Calculated properties

NaLiPbGeBr3Cl3 [R3] (2 + 2 superlattice) was studied in PET-OMat-S (machine-learned potential), where its volume equals 30.9 Å³/atom. Within r2SCAN, trigonal Ir4NiCoSi4 [P-3m1] (2 + 2 superlattice) is found to have a volume of 13.3 Å³/atom. Within PBEsol, tetragonal Ga3AgP2Se2 [P-4m2] is found to have a volume of 22.1 Å³/atom. monoclinic CoGe [C2/m] was studied in HSE06, where its volume equals 12.8 Å³/atom. Within PET-OMAD-S (machine-learned potential), rhombohedral TiHfC [R3m] (1 + 1 superlattice) is found to have a volume of 14.6 Å³/atom. trigonal Hf2O [P-3m1] was studied in r2SCAN, where its volume equals 15.2 Å³/atom. Within HSE06, rhombohedral Fe3TiHfAs2 [R3m] (2 + 2 superlattice) is found to have a volume of 13.3 Å³/atom. Within PET-OMat-S (machine-learned potential), cubic AlNiFe2 [F-43m] is found to have a volume of 11.7 Å³/atom.